PBEsol+DMFT gives ordered Ta0.5Nb0.5Mn in No. 123 a maximum long-time d-shell magnetic moment in the paramagnetic phase of 0.067 μB, an instantaneous d-shell moment (maximum over sites) of 1.792 μB and a ratio of the quasiparticle effective mass to the band mass of 1.211.

PBE0 gives CaCdSe2 in No. 166 a theoretical Eg of 3.17 eV.

TASK predicts that Hf3TiRh2 in P4mm has an electronic DOS in a window of about ±0.2 eV centered on the Fermi energy of 0.617 states/eV per atom.

HSE predicts that calcium hexafluorozirconate in No. 12 (keeping the CaTiF6 lattice) has a theoretical Eg of 9.46 eV.

GGA-PBEsol predicts that YGaAl2N4 in No. 8 has a formation energy of -1.14 eV atom⁻¹.

PET-OMat-S (machine-learned potential) predicts that MgZrNi2 in Immm has an average volume per atom of 15.2 Å³/atom.

rVV10 predicts that AlSiTe3 in P-31m has an average volume per atom of 29.9 Å³/atom.

r²SCAN gives ScGaAl2N4 in No. 156 an average volume per atom of 11.7 Å³/atom.